formula  case  method  remark  result
clean Si(100)-p(2×2) with buckled dimers  one impact of a neutral 25 eV Kr atom, incidence along the surface normal, lateral distance 1.79 Å to an Si atom at the top and 0.84 Å to an Si atom 1.4 Å below the top, slab temperature 0 K  r²SCAN molecular dynamics  one trajectory, not a mean  final kinetic energy Ek of the atoms left behind after a 483 fs simulation 6.18 eV; potential energy change at the end of the simulation (483 fs) 8.29 eV; accumulated damping loss E_damp to the surrounding solid at the last time step (t = 483 fs) 7.13 eV
zinc-blende ZnS(110), with one H2S for each top Zn, a third of them split into SH and H  band of the S-H stretch of weakly hydrogen-bonded SH bonded to three Zn (one mode per cell) at the reacting site before the step S-H* + HfCl4 → S-HfCl3* + HCl, 1.2 nm² cell  DFT-PBEsol  not checked against measurements; rough, from few k-points  IIR per cell (in-plane, x + y) 480 km/mol